DFT results

Hf3Se4Te2 (space group P-3m1, no. 164) was studied in DFT (PBE), where its D(E) averaged from about 0.2 eV below to about 0.2 eV above EF equals 0.207 states/eV per atom.
ordered Cd0.5Zn0.5Te (space group P3m1, no. 156) (-3% strain along the [11-20] axis, no transverse cell relaxation) was studied in HSE06@PBE, where its computed bandgap equals 1.34 eV.
ordered Mg0.25Cd0.25Zn0.5O (space group Cm, no. 8) (-1.5% [010] uniaxial strain) was studied in PW91, where its E(ε) − E(0) equals 0.946 meV per atom and its axial stress under uniaxial loading (tensile positive) equals -1.388 GPa.
ordered Hf0.5Zr0.5O2 (space group Cmmm, no. 65) was studied in GW (G0W0@PBE), where its computed bandgap equals 5.29 eV.